DFT (r2SCAN) gives Ni segregated at the Σ5 (310)[001] symmetric tilt grain boundary in fcc Rh (solute coverage of one atom per 0.91 nm²) (remark: this method missed its lab check) an E_seg,min (from a bulk Rh substitutional site, negative if bound) of -0.16 eV.